First-principles data

With r²SCAN, we obtain for an O atom (bonded to 2 In, 1 Ga and 1 Zn; 3.88 Å from the defect) at interstitial H (charge -1; as a hydroxyl; nearest metals Ga at 2.5 Å, Ga at 2.7 Å, In at 2.8 Å, In at 3.0 Å and Ga at 3.2 Å) in amorphous In-Ga-Zn oxide (In:Ga:Zn = 2:3:1) (remark: not checked against measurements; a learned potential made the glass; it may ionize in a larger cell; metals trap two of the electrons, and in HSE06 such forms are almost never as stable as charge +1; without the cell's charged background, about 0.2 eV higher per unit of positive charge; with the core hole its sign may differ) an initial-state O 1s binding-energy shift (relative to its element's mean in the defect-free film) of -0.08 eV and an initial-state O 1s binding-energy shift (relative to the same atom without the defect) of 0.14 eV.
With ωB97M-V without VV10//ωB97X-D3(BJ), we obtain for gaseous AgCl(CO) (name: carbonylchlorosilver) a dipole moment of 6.28 D.
Calculations on P solute at the Σ19 (116)/[1-10] symmetrical tilt grain boundary of bcc Mo (A = 0.61 nm² per solute) with RPBE (remark: the same calculation in r2SCAN missed its lab check) yield a segregation energy from a substitutional site in bulk Mo (negative if bound) (most stable site) of -2.32 eV.
Calculations on the conversion of H3PO4 and Ge(OH)3(OGeH3) to P(O)(OH)2(OGe(OH)3) and GeH3(OH) in aqueous medium (purely implicit solvation in pure water, undissociated molecules at 1 M) with ωB97M-V/C-PCM//B3LYP-D4 (remark: checked against only a few measurements) yield a Gibbs energy of reaction at 25 °C of 8.1 kJ/mol.
Calculations on gaseous GaHFCl⁺ (doublet, cation of: chlorofluorohydridogallium) with ωB97X-D3(BJ) yield a Hirshfeld spin population on the F atom of 0.02 and a Hirshfeld spin population on the Cl atom of 0.97.
Calculations on the initial uptake of bis(ethylcyclopentadienyl)ruthenium after the inhibitor aniline (100 Pa; a layer with a one-molecule gap in each cell wherever it stays) on wurtzite CoO(0001) with 5.7 bridging OH per nm² (a model of cobalt's native oxide) versus methylated amorphous SiO2 (a model of SiOCH), with 2.8 Si-CH3 and 1.4 OH per nm² (precursor at 10 Pa) with transition-state theory on optB88-vdW//r²SCAN+rVV10 (no better than guessing on published processes) (remark: r2SCAN+rVV10 missed its lab check on sticking probabilities; first steps on ideal surfaces, not a film's selectivity; one patch of a glass that a learned potential made; the limits are for a further step that takes 1 s or no time; the slab may have a lower form; this approach missed its lab check on selectivity; this method nearly closes the oxide's gap; uptake on SiOCH is rough; uptake on oxidised Co is rough) yield a lower limit of log10 of the uptake rate on oxidised Co over that on SiOCH (150 °C) of -4.0 and a upper limit of log10 of the uptake rate on oxidised Co over that on SiOCH (150 °C) of 18.1.
With ωB97M-V//r²SCAN+rVV10, we obtain for AlMe3 adsorbed on AlN(0001), with OH on three in four of the top Al atoms and H2O on the rest (coverage 1.00 per nm², intact) (remark: not checked against measurements; the slab has an unscreened polarization field; the surface is metastable, as it has a lower form) an adsorption energy (against half a free Al2Me6 molecule) of -0.82 eV.
Calculations on a rhodium substitutional in bcc W with r²SCAN (remark: the same calculation in PBEsol missed its lab check) yield an isotropic principal value of the elastic dipole (positive if it expands the crystal) of -3.2 eV.
Calculations on an O atom (bonded to 4 Ga; 3.19 Å from the defect) at interstitial H (charge +1; as a hydroxyl; nearest metals In at 2.4 Å, Ga at 2.6 Å, In at 2.7 Å, In at 2.9 Å and Ga at 3.2 Å) in amorphous In-Ga-O with In:Ga = 3:1 with r²SCAN (remark: not checked against measurements; a learned potential made the glass; without the cell's charged background, about 0.2 eV higher per unit of positive charge; with the core hole its sign may differ) yield an initial-state O 1s binding-energy shift (relative to its element's mean in the defect-free film) of 0.73 eV and an initial-state O 1s binding-energy shift (relative to the same atom without the defect) of 0.08 eV.
Calculations on Hf0.5Zr0.5O2 (Pca2₁) doped with Ti at 18.8% of the cation sublattice (no applied stress, one quasirandom Hf13Zr13Ti6O64 supercell, single-domain homogeneous reversal by way of the T phase (P4_2/nmc)) with HSE06 on r²SCAN+rVV10 geometries (remark: not checked against measurements; the tetragonal structure is distorted) yield a switching barrier of 40.0 meV per formula unit.
Calculations on the gas-phase dissociative electron attachment e⁻ + SiH2(OSiMe3) → SiH(OSiMe3)⁻ + H with r²SCAN-D4//ωB97X-D3(BJ) (remark: not checked against measurements) yield a thermochemical threshold energy at 0 K of 1.92 eV.
With CCSD(T)//ωB97X-D3(BJ), we obtain for the gas-phase dissociative electron attachment e⁻ + InF2(OH) → InF(OH) + F⁻ (remark: not checked against measurements) a thermochemical threshold energy at 0 K of 1.19 eV.
Calculations on bilayer HfS2 stacked AbC AcB with one layer rotated in plane by 180° (vertical pressure Pz = 2 GPa, site labels in bottom-up order, uppercase anions) with rev-vdW-DF2 with spin-orbit coupling (remark: not checked against measurements) yield a valence band maximum relative to the vacuum above (at Γ) of -6.382 eV, a share of the valence band maximum on layer 1 from the bottom of 65 %, a share of the valence band maximum on layer 2 from the bottom of 35 %, a conduction band minimum relative to the vacuum above (at M) of -5.345 eV, a share of the conduction band minimum on layer 1 from the bottom of 28 % and a share of the conduction band minimum on layer 2 from the bottom of 72 %.
With scalar-relativistic Hartree-Fock, we obtain for a pair of neutral Al and Ge atoms in vacuum (head-on impact, CM-frame energies, lowest electronic state obtained) (remark: not checked against measurements) a distance of closest approach (at 1 eV) of 1.907 Å, a distance of closest approach (at 3 eV) of 1.776 Å, a distance of closest approach (at 10 eV) of 1.514 Å, a distance of closest approach (at 30 eV) of 1.218 Å, a distance of closest approach (at 100 eV) of 0.909 Å and a distance of closest approach (at 300 eV) of 0.690 Å.
Calculations on tetragonal (P42/nmc) ZrO2 co-doped with 6.25 at.% In and 6.25 at.% Nb (cation basis) (σ = 0, single SQS configuration, Zr28In2Nb2O64) with LDA (remark: not checked against measurements) yield a mean optical permittivity of 5.63.
With DD-r²SCAN, we obtain for a cadmium substitutional on silicon in beta-Si3N4 (spin state with total moment 2 μB for defect charge 0 and 1 μB for defect charge -1) (remark: the spin is unsure; from an extrapolated curve; such barriers missed their lab check, and real ones can be far lower) a classical capture barrier from the configuration-coordinate curves (hole capture at charge -1) of 0.19 eV.
With HISS, we obtain for interstitial H in amorphous Ga-Zn oxide (Ga:Zn = 5:1) (remark: a learned potential made the glass; not checked against measurements) a standard deviation over sites of the transition level (+1/-1, counting only the hydride at -1) of 0.20 eV.
Calculations on an O atom (bonded to 2 In, 1 Ga and 1 Zn at 2.01 to 2.26 Å) in a-InGaZnO4 cooled at a rate of 3 × 10¹² K/s (quenched sample no. 3, free of defects) with LAK on r²SCAN geometries (remark: such values missed their lab check; a learned potential made the glass) yield a quadrupole coupling C_Q of ¹⁷O of -2.17 MHz.
With optB88-vdW//rev-vdW-DF2, we obtain for the reaction CuCl* + BH2* → Cu* + BH2Cl* on Cu(111) (remark: the same calculation in rev-vdW-DF2 missed its lab check; the saddle is only one stage's, and another may be higher; DFT didn't follow the whole path) an activation barrier from the separately adsorbed reactants of 0.10 eV.
With HSE06 on r²SCAN geometries, we obtain for bulk Si (Fd-3m) containing Bi_Si defects at a site fraction of 1.56% (7.7×10²⁰ cm⁻³) (periodically repeated neutral dopants, lattice constants fixed at the undoped r2SCAN values, no SOC) (remark: not checked against measurements) a Fermi level above the conduction band edge (undoped host with as many electrons in rigid bands) of 0.243 eV and a density of states at the Fermi level (undoped host with as many electrons in rigid bands) of 5.8e+21 per eV per cm³.
Calculations on the Ir vacancy on Ir/Si-terminated MnP-type IrSi(010) (ideal cut) with PBEsol + transition-state theory with r²SCAN vibrations (remark: the same calculation in r2SCAN missed its lab check on pure metals' adatoms; the perfect crystal would probably distort at 0 K; a lower path may exist; this ideal face wouldn't be stable in equilibrium; the crystal distorts easily, so it may depend on the cell; may not be converged with the cell's size) yield a log10 of the surface mass-transport diffusivity δD in cm³/s at 100 °C (along [100], stoichiometric crystal) of -36.4, a log10 of the surface mass-transport diffusivity δD in cm³/s at 300 °C (along [100], stoichiometric crystal) of -27.3 and a log10 of the surface mass-transport diffusivity δD in cm³/s at 400 °C (along [100], stoichiometric crystal) of -24.8.
Calculations on a Ga atom (with a share of the trapped electrons; neighbours O at 1.92, 2.04 and 2.27 Å; nearest metal Ga at 2.49 Å; 4.92 Å from the defect) at interstitial H (charge -1; as a hydroxyl; nearest metals Ga at 2.3 Å, Ga at 2.5 Å, Ga at 2.6 Å, Ga at 2.9 Å and Ga at 3.2 Å) in non-crystalline Ga2O3 with r²SCAN (remark: such values missed their lab check; a learned potential made the glass; metals trap two of the electrons, and in HSE06 such forms are almost never as stable as charge +1; includes a lasting rearrangement of the glass) yield a quadrupole coupling C_Q of ⁷¹Ga of -36.3 MHz and a field-gradient asymmetry η of 0.43.
With RPBE ΔSCF on r²SCAN+rVV10 geometries, we obtain for an N atom (bonded to 2 C and Zr; one of 2 alike) of intact adsorbed Zr(NMe2)4 on pristine iridium (111) substrate (adsorbate coverage of 0.98 per nm²) (remark: its lab check passed, but had no case like this) a core-level N 1s binding energy (from the Fermi level, calibrated to one measured line) of 397.41 eV.
Calculations on the hcp Ru(0001) / 7 C atoms per nm² / hcp Ru(0001) junction (listed from the bottom up, close-packed rows parallel) with r²SCAN + Landauer transport (remark: this method missed its lab check on sharp joins of pure metals; an idealized interface) yield a specific resistance of 0.510 fΩ m², a mean electron reflection probability of 46.4 % and a Landauer conductance per area of 0.9098 ×10¹⁵ S/m².